Simulation summary

| Crystal | Space group | System | Method | δIS (Ru, rel. to Ru metal) [mm/s] | eQV_zz(Ru) [mm/s] | Ruthenium electric field gradient (Vzz) [×10²¹ V/m²] | Asymmetry parameter η of the Ru EFG tensor |
|---|---|---|---|---|---|---|---|
| RuSeS | P213 | 99Ru Mössbauer spectrum | DFT (r2SCAN) | -0.52 | -0.39 | -4.98 | 0.00 |